Computed values

## thenardite (Na2SO4) (Fddd), N substituting for O, 1 in 16
LDA results
net spin magnetic moment per cell: 1 Bohr magnetons
highest spin moment of any atom: 0.726 Bohr magnetons

## GaIn2ScO6 (R3), substitutional Sr impurity at the Sc site, 1 in 4
PBE results
net spin magnetic moment per cell: 0.998 Bohr magnetons
highest spin moment of any atom: 0.080 Bohr magnetons

## ordered Zn0.5Cd0.5Se (R3m), neutral Cd vacancy, 28-atom cell
vdW-DF-C09 results
remark: doubtful: the moment doesn't fit the electron count, so bands are partly filled on this k-mesh
net spin magnetic moment per cell: 0.529 Bohr magnetons
highest spin moment of any atom: 0.097 Bohr magnetons

## ordered Mg0.2Zn0.8O (R-3m), neutral Zn vacancy (site 1 of 2), 40-atom cell
PBE results
net spin magnetic moment per cell: 1.965 Bohr magnetons
highest spin moment of any atom: 0.176 Bohr magnetons

## stishovite (SiO2), substitutional N impurity at the O site, 25% N
LDA results
remark: doubtful: the moment doesn't fit the electron count, so bands are partly filled on this k-mesh
net spin magnetic moment per cell: 0.855 Bohr magnetons
highest spin moment of any atom: 0.665 Bohr magnetons

## rock salt LiBr, substitutional Te impurity at the Br site, 1 in 16
PBEsol results
net spin magnetic moment per cell: 1 Bohr magnetons
highest spin moment of any atom: 0.364 Bohr magnetons

## In2Ga2As3Sb (P3m1), neutral In vacancy (next to 1 As and 3 Sb), 32-atom cell
LDA results
remark: doubtful
net spin magnetic moment per cell: 0.000 Bohr magnetons
highest spin moment of any atom: 0.000 Bohr magnetons

## V2CaO6 (C2/m), neutral O vacancy (site 2 of 3), 27-atom cell
PBEsol results
net spin magnetic moment per cell: 2 Bohr magnetons

## NiO (R-3m), Cd substituting for Ni, 1 in 14
PBEsol results
net spin magnetic moment per cell: 2.003 Bohr magnetons
highest spin moment of any atom: 1.295 Bohr magnetons

## Mg2GeSiO6 (R3), substitutional In impurity at the Si site, 1 in 4
PBE results
net spin magnetic moment per cell: 0.998 Bohr magnetons
highest spin moment of any atom: 0.076 Bohr magnetons

## GaAl2P2As (P3m1), Pb substituting for Al (next to 3 As and 1 P), 1 in 8
PBEsol results
remark: doubtful
net spin magnetic moment per cell: 0.268 Bohr magnetons
highest spin moment of any atom: 0.028 Bohr magnetons

## GeSi2N4 (P2_1/m), substitutional C impurity at the N site (site 1 of 4), 12.5% C
LDA results
remark: doubtful
net spin magnetic moment per cell: 0.111 Bohr magnetons
highest spin moment of any atom: 0.047 Bohr magnetons

## YLaP2O8 (I-4m2), neutral P vacancy (site 2 of 2), 36-atom cell
RPBE results
net spin magnetic moment per cell: 5.001 Bohr magnetons
highest spin moment of any atom: 1.127 Bohr magnetons

## tetragonal WNiSr2O6, substitutional N impurity at the O site (6-fold site), 16.7% N
r2SCAN results
net spin magnetic moment per cell: 1 Bohr magnetons
highest spin moment of any atom: 0.960 Bohr magnetons

## ordered ZnSe0.5Te0.5 (R3m), substitutional Sb impurity at the Se site, 1 in 7
HSE06 results
remark: doubtful
net spin magnetic moment per cell: 0.000 Bohr magnetons
highest spin moment of any atom: 0.000 Bohr magnetons

## Pd3Mg2O8 (P6_3mc), neutral Mg vacancy (6-fold site), 26-atom cell
LDA results
net spin magnetic moment per cell: 1.991 Bohr magnetons
highest spin moment of any atom: 0.194 Bohr magnetons

## ordered GaTe0.5Se0.5 (P3m1), substitutional As impurity at the Se site (site 2 of 4), 25% As
r2SCAN+D4 results
remark: doubtful
net spin magnetic moment per cell: 0.143 Bohr magnetons
highest spin moment of any atom: 0.054 Bohr magnetons

## MoCrS4 (P-6m2), neutral Cr-on-S antisite (next to 3 Cr), 24-atom cell
rVV10 results
remark: doubtful
net spin magnetic moment per cell: 5.997 Bohr magnetons
highest spin moment of any atom: 3.911 Bohr magnetons

## LiCl (Immm), substitutional S impurity at the Cl site, under +1.5% of biaxial strain in the (110) plane, 1 in 27
PBE results
net spin magnetic moment per cell: 1 Bohr magnetons
highest spin moment of any atom: 0.850 Bohr magnetons

## Al2GaN3 (Cmc2_1), substitutional Mg impurity at the Ga site, 1 in 4
PBEsol results
remark: doubtful
net spin magnetic moment per cell: 0.438 Bohr magnetons
highest spin moment of any atom: 0.081 Bohr magnetons

## Al4Ga3P7 (R3m), substitutional Sn impurity at the P site (site 4 of 7), 3.57% Sn
LDA results
remark: doubtful: the moment doesn't fit the electron count, so bands are partly filled on this k-mesh
net spin magnetic moment per cell: 0.555 Bohr magnetons
highest spin moment of any atom: 0.212 Bohr magnetons

## Cd5MgSe6 (P3m1), neutral Cd vacancy (site 1 of 5), 48-atom cell
r2SCAN results
remark: doubtful: the moment doesn't fit the electron count, so bands are partly filled on this k-mesh
net spin magnetic moment per cell: 1.573 Bohr magnetons
highest spin moment of any atom: 0.288 Bohr magnetons

## Mo3WS6Se2 (P3m1), substitutional N impurity at the Se site (site 2 of 2), 25% N
PBE results
remark: doubtful
net spin magnetic moment per cell: 0.280 Bohr magnetons
highest spin moment of any atom: 0.136 Bohr magnetons

## Al2Ga4P5As (Pmm2), neutral antisite Ga on the P sublattice (site 2 of 5), 48-atom cell
PBEsol results
remark: doubtful: the moment doesn't fit the electron count, so bands are partly filled on this k-mesh
net spin magnetic moment per cell: 0.751 Bohr magnetons
highest spin moment of any atom: 0.072 Bohr magnetons